Compound  Symmetry  Theory  Theoretical energy gap [eV]
KSe  Immm  evGW@r²SCAN  3.91